DFT results

formula  space group  functional  calculated energy gap [eV]
Sc<sub>5</sub>MgRu<sub>6</sub>  #71  DFT-r2SCAN  0.00
La<sub>3</sub>Ni<sub>2</sub>Sn<sub>7</sub>  #65  DFT-r2SCAN  0.00
CsAlVF<sub>6</sub>  #74  r2SCAN+U  2.57
SrSb<sub>2</sub>  #62  DFT-HSE06  0.00
Ba<sub>4</sub>Hf<sub>3</sub>TiO<sub>12</sub>  #38  DFT-HSE06  4.51
Li<sub>4</sub>CeY<sub>3</sub>Se<sub>8</sub>  #166  DFT-HSE06  2.41
CuFeIrS<sub>4</sub>  #74  DFT-HSE06  0.00
Na<sub>2</sub>BrF<sub>8</sub>  #12  DFT-r2SCAN  2.23
K<sub>6</sub>BaCl<sub>8</sub>  #225  r2SCAN+rVV10  5.87
InGaF<sub>4</sub>  #15  DFT-HSE06  3.80
LiInCr4O8  F-43m  r2SCAN+U  2.68
KLi<sub>6</sub>PtO<sub>6</sub>  #166  DFT-HSE06  0.00
K<sub>2</sub>MnV<sub>4</sub>O<sub>12</sub>  #14  r2SCAN+U  1.65
ScRh<sub>3</sub>B<sub>4</sub>  #176  DFT-r2SCAN  0.00
Eu<sub>2</sub>F<sub>5</sub>  #15  DFT-HSE06  0.21
Hf2Ru5GeB2  P4/mbm  DFT-HSE06  0.00